First-principles data

## short-circuited Al(111)/wurtzite Al$_{0.67}$Sc$_{0.33}$N(0001)/Al(111) capacitor, 8 cation planes thick, ordered alloy with zigzag chains of the rarer cation, fcc Al strained to fit the film, abrupt single-domain model, polarized from bottom to top, with one N vacancy in the layer of cation plane 4 from the bottom, one per 55 Å², neutral cell
PBEsol on r2SCAN+rVV10 geometries results
remark: not checked against measurements; an electrode reconstructed
ΔE$_{vac}$ (ref. N$_2$, 0 K, uncorrected): 4.41 eV

## wurtzite-phase Al$_{0.67}$Sc$_{0.33}$N (0001) layer between two grounded Ti-terminated TiN (111) contacts, 8 cation planes thick, ordered alloy with zigzag chains of the rarer cation, rock-salt TiN strained to fit the film, abrupt single-domain model, polarized from bottom to top, with one N vacancy in the layer of cation plane 2 from the bottom, one per 55 Å², neutral cell
r2SCAN+rVV10 results
remark: not checked against measurements; the electrode is strained by up to 5.6%
ΔE$_{vac}$ (ref. N$_2$, 0 K, uncorrected): 5.03 eV
defect-induced change in total Bader electron population of the bottom electrode's host atoms: 0.24
ΔN$_e$ (Bader, defect to top electrode's own atoms): 0.00

## short-circuited Al(111)/wurtzite AlN(0001)/Al(111) capacitor, 8 cation planes thick, fcc Al strained to fit the film, abrupt single-domain model, polarized from bottom to top, with one N vacancy in the layer of cation plane 3 from the bottom, one per 58 Å², neutral cell
r2SCAN+rVV10 results
remark: not checked against measurements; an electrode reconstructed
ΔE$_{vac}$ (ref. N$_2$, 0 K, uncorrected): 5.80 eV
defect-induced change in total Bader electron population of the bottom electrode's host atoms: 0.46
ΔN$_e$ (Bader, defect to top electrode's own atoms): -0.04

## short-circuited W(110)/wurtzite AlN(0001)/W(110) capacitor, 8 cation planes thick, bcc W strained to fit the film, abrupt single-domain model, polarized from bottom to top, with one N vacancy in the outermost layer at the top interface, one per 42 Å², neutral cell
PBEsol with a finer k-mesh on r2SCAN+rVV10 geometries results
remark: not checked against measurements
ΔE$_{vac}$ (ref. N$_2$, 0 K, uncorrected): 3.41 eV

## wurtzite-phase AlN(0001) film with top and bottom RuAl(110) electrodes shorted together, 8 cation planes thick, CsCl-type RuAl strained to fit the film, abrupt single-domain model, polarized from bottom to top, with one N vacancy in the outermost layer at the top interface, one per 83 Å², neutral cell
spin-polarized r2SCAN+rVV10 on geometries relaxed without spin results
remark: not checked against measurements; the electrode is strained by up to 6.2%; an electrode reconstructed
ΔE$_{vac}$ (ref. N$_2$, 0 K, uncorrected): 3.11 eV

## wurtzite-phase AlN (0001) layer between two grounded Ni-terminated NiSi$_2$ (001) contacts, 8 cation planes thick, fluorite-type NiSi2 strained to fit the film, abrupt single-domain model, polarized from bottom to top, with one N vacancy in the outermost layer at the top interface, one per 75 Å², neutral cell
PBEsol with a finer k-mesh on r2SCAN+rVV10 geometries results
remark: not checked against measurements; an electrode reconstructed
ΔE$_{vac}$ (ref. N$_2$, 0 K, uncorrected): 3.17 eV